Calculated properties

r²SCAN predicts that PtAg [R-3m] has a DOS within ~0.2 eV of E$_{F}$ of 0.592 states/eV per atom and a mean Fermi velocity ⟨v$_{F}$⟩ of 6.014 10⁵ m/s.
r²SCAN+D3(BJ) gives Ni$_{2}$SnTe$_{2}$ [P6$_{3}$/mmc] a ΔE$_{f}$ of -0.3 eV atom⁻¹.
optB88-vdW gives MgZn2WO6 [R3] a computed max. energy gap near E$_{F}$ of 2.580 eV and a computed energy gap between occupied and unoccupied states of 2.580 eV.
DFT-LDA predicts that a neutral Cu-site vacancy (VCu) in CuKMgS$_{2}$ [P2/c] (40-atom cell, from the pure elements) (remark: doubtful: it includes the strain energy of another functional's geometry) has a defect formation energy of 1.2 eV.
DFT-LDA gives a (010)-oriented BaGaZn surface [Pnma] (7.3 Å film) (remark: doubtful: it includes the strain energy of another functional's geometry) a γ$_{surf}$ of 0.7 J m-2.
mBEEF gives a neutral Sb-site vacancy (VSb) in AsB$_{4}$P$_{2}$Sb [R3m] (72-atom cell) a computed energy gap between occupied and unoccupied states of 0.129 eV.
LDA (VWN) gives Si substituting for Pd (SiPd) (site 1 of 2) in α-NbPd$_{3}$ (16.7% Si) a DOS within ~0.4 eV of E$_{F}$ of 0.644 states/eV per atom.
r²SCAN predicts that a neutral Pt vacancy (site 1 of 2) in TaPt [Pmma] (24-atom cell) has a mean radial shift ⟨Δr⟩ of the defect's first neighbours (negative if inward) of -0.014 Å and a greatest distance moved by any host atom of 0.131 Å.
r²SCAN predicts that Ir substituting for Ti (IrTi) in ecandrewsite (zinc metatitanate) (25% Ir) has a lattice parameter a of 5.079 Å, a unit cell dimension c of 13.98 Å, an avg. dopant–NN distance (6 neighbors) of 2.016 Å and a ΔV/V (per-atom volumes) of 1.086 %.
DFT-LDA gives a neutral Br vacancy (next to 1 Ca and 2 Hg) in Ca2HgBr6 [C2/m] (27-atom cell, from the pure elements) (remark: doubtful: it includes the strain energy of another functional's geometry) a defect formation energy of 2.6 eV.
r²SCAN gives PdPt$_{3}$Se$_{3}$Te$_{5}$ [R3] a V/N of 23 Å^3/atom.
HSE06@PBE predicts that a sheet of BiSbTe3 has an electron affinity χ of 4.2 eV.
r²SCAN gives Au substituting for Pt (AuPt) (next to 9 Cu and 3 Pt) in CuPt [Pmc2$_{1}$] (1 in 12) a DOS within ~0.4 eV of E$_{F}$ of 0.621 states/eV per atom.
rev-vdW-DF2 gives CdPbS2 [C2/m] a V/N of 24 Å^3/atom.
r²SCAN gives Ga substituting for Ta (GaTa) in wolframite-type scandium tantalate [P2/c] (1 in 4) a total magnetization of the cell of 2 Bohr magnetons and a largest on-site spin moment of 0.751 Bohr magnetons.
r²SCAN gives Cu$_{2}$Fe$_{4}$Ti$_{5}$Zr [I4/mmm] a volumetric mass density of 6.854 g/cc, a ⟨d$_{NN}$⟩ of 2.577 Å, a lattice parameter a of 4.229 Å, a unit cell dimension c of 18.45 Å, a mean bond length at the Zr site for 8-fold coordination of 2.641 Å and a mean bond length at the Ti site for 8-fold coordination of 2.610 Å.
GGA-PBEsol predicts that W substituting for Fe (WFe) in Heusler Fe$_{2}$MnSi (1 in 16) has a DOS within ~0.4 eV of E$_{F}$ of 0.786 states/eV per atom, a spin polarization ratio near the Fermi energy of 74.48 %, a total magnetization of the cell of 22.04 Bohr magnetons and a largest on-site spin moment of 2.417 Bohr magnetons.
rev-vdW-DF2 gives S$_{6}$Sn$_{2}$Ti [P$\bar{3}$1m] a ΔE$_{f}$ of -0.8 eV atom⁻¹.
GGA-PBEsol gives a neutral Ge antisite on the Nb site (GeNb) (next to 2 Ge and 12 Nb) in GeNb$_{8}$ [Fmmm] (36-atom cell) a DOS within ~0.4 eV of E$_{F}$ of 0.949 states/eV per atom.
r²SCAN predicts that a neutral Pt antisite on the Mn site (PtMn) in MnPd$_{3}$Pt$_{4}$ [I4/mmm] (32-atom cell) has a mean radial shift ⟨Δr⟩ of the defect's first neighbours (negative if inward) of 0.019 Å and a greatest distance moved by any host atom of 0.035 Å.
HSE gives neutral interstitial Ca (Ca$_{\mathrm{i}}$) in BaCaCu$_{2}$Si$_{2}$ [P$\bar{3}$m1] (24-atom cell, from the pure elements) (remark: doubtful: it includes the strain energy of another functional's geometry) a defect formation energy of 2.9 eV.
GGA-PBEsol predicts that C substituting for N (CN) (4-fold site) in Ba$_{5}$F$_{2}$N$_{4}$Nb [Amm2] (1 in 16) has an energy of substitution of 2.5 eV.
DD-PBE0 gives a neutral Cd vacancy in Cd3Sn3WO12 [R3] (38-atom cell) a computed max. energy gap near E$_{F}$ of 2.345 eV, a computed energy gap between occupied and unoccupied states of 2.345 eV, a total magnetization of the cell of 2 Bohr magnetons and a largest on-site spin moment of 0.810 Bohr magnetons.
PET-MAD-S 1.6 (machine-learned potential) predicts that SnGe3C2 [P3m1] has a ΔE$_{f}$ of 0.6 eV atom⁻¹.